Calculations on a substitutional S impurity at the O site (S$_\text{O}$) in cubic inverse perovskite Ca$_{3}$GeO (substituted fraction x = 1/8) with MACE-MPA-0 (machine-learned potential) yield a substitutional energy of 3.94 eV.
Calculations on a substitutional Hg impurity at the Ag site (Hg$_\text{Ag}$) (site 2 of 4) in AgO$_{3}$V (No. 1) (substituted fraction x = 1/8) with r2SCAN yield an a of 3.556 Å, a lattice parameter b of 8.038 Å, a c-axis length of 9.211 Å, an average bond length at the dopant site (5 nearest neighbors) of 2.486 Å and a change in average atomic volume of 0.944 %.
With r2SCAN, we obtain for the (110) surface of AuC$_{2}$K (No. 123) (t$_{film}$ = 6.0 Å) an ionisation energy of 5.00 eV.
With PBEsol+DMFT, we obtain for Co$_{2}$Ge (No. 129) a largest persistent d-electron local moment in the paramagnet of 0.488 Bohr magnetons, a highest instantaneous on-site magnetic moment of the d electrons of 1.489 Bohr magnetons and a quasiparticle mass enhancement factor m*/m$_{b}$ of 1.829.
With PBEsol, we obtain for the (100) surface of Rh$_{2}$Si (No. 62) (t$_{film}$ = 10.7 Å) an electronic density of states near the Fermi level (within about 0.2 eV) of 0.806 states/eV per atom.
Calculations on ordered PbSe$_{0.4}$Te$_{0.6}$ (No. 166) with HISS yield a computed bandgap of 1.05 eV.
With HSE06, we obtain for a substitutional Br impurity at the Se site (Br$_\text{Se}$) in Na$_{2}$RbSe$_{4}$Ta (No. 121) (substituted fraction x = 1/16) (remark: doubtful: it includes the strain energy of another functional's geometry) a substitutional energy of 0.61 eV.
With r2SCAN, we obtain for the (11$\bar{2}$0) surface of Ag$_{2}$Au$_{3}$In (No. 187) (t$_{film}$ = 8.9 Å) a vacuum work function of 4.43 eV.
With PBEsol, we obtain for a neutral O vacancy (next to 1 Te and 2 V) in NiTe2V2O10 (P-1) (30-atom cell) a computed largest energy gap near the Fermi level of 0.601 eV and a computed E$_{LUMO}$ − E$_{HOMO}$ of 0.601 eV.
With r2SCAN, we obtain for Ru substituting for Al (site 2 of 2) in D022 VAl3 (I4/mmm) (1 in 27) an electronic density of states near the Fermi level (within about 0.4 eV) of 0.478 states/eV per atom.
Calculations on the (100) surface of AlMg$_{2}$NaS$_{4}$ (No. 121) (t$_{film}$ = 12.0 Å) with r2SCAN yield a surface energy per unit area of 0.81 J m-2.
Calculations on a substitutional Mn impurity at the Cr site (Mn$_\text{Cr}$) in Cr$_{2}$Rh (No. 227) (substituted fraction x = 1/16) with MS0 yield an electronic density of states near the Fermi level (within about 0.4 eV) of 0.784 states/eV per atom.
With PET-OMat-S (machine-learned potential), we obtain for Ba substituting for K in beta-KP2SbSe6 (P21) (1 in 4) a substitutional energy of -1.91 eV.
Calculations on the (11$\bar{2}$0) surface of CGeV$_{2}$ (No. 160) (t$_{film}$ = 8.8 Å) with SevenNet-l3i5 (machine-learned potential) yield a surface energy per unit area of 2.29 J m-2.
With HSE06, we obtain for a (110) film of Zr3Ag5 (about 7 Å thick, with Zn for the outermost Ag) an electronic density of states near the Fermi level (within about 0.2 eV) of 0.512 states/eV per atom.
Calculations on ordered BaIn$_{0.5}$Ga$_{0.5}$Bi (No. 6) with HSE06 yield a computed bandgap of 0.50 eV.